Simulation summary

Crystal  Space group  Functional  Result
LiInBr4  I-4  HSE06  calculated Eg^dir 4.08 eV
Be(OH)F  Pmn2_1, orthorhombic  HSE06  calculated Eg^dir 8.09 eV; calculated density 2.21 g/cm3; ΔE vs. competing phases 71 meV per atom